Calculated properties

| crystal | system | method | remark | result |
|---|---|---|---|---|
| CHC(C)O/Ir(100) | - | rev-vdW-DF2 | - | total net Bader charge summed over the adsorbate atoms -0.55 e; work function change upon adsorption at one adsorbate per 1.19 nm² 0.38 eV; top harmonic vibrational frequency of the adsorbed species 2989 cm⁻¹ |
| I adatom on Ru(0001) precovered with 11.8 F atoms per nm² | 1.02 nm² cell | rev-vdW-DF2 | - | total net Bader charge summed over the adsorbate atoms 0.17 e; adsorbate-induced work function change -0.32 eV; top harmonic vibrational frequency of the adsorbed species 148 cm⁻¹ |
| Al(CH3)2Cl/Al3Ta(110) (Al termination, CH3O precoverage 8.6 nm⁻²) | 1.4 nm² cell | rev-vdW-DF2 | an adsorbed state may be short-lived; the layer has a lower arrangement that the search missed | total net Bader charge summed over the adsorbate atoms 0.00 e; adsorbate-induced work function change 0.31 eV; top harmonic vibrational frequency of the adsorbed species 3011 cm⁻¹ |
| Cp adsorbed on Si-terminated NiSi2(111) precovered with 15.6 Si per nm² | 1.15 nm² cell | rev-vdW-DF2 | - | total net Bader charge summed over the adsorbate atoms -0.59 e; adsorbate-induced work function change -0.43 eV; top harmonic vibrational frequency of the adsorbed species 3132 cm⁻¹ |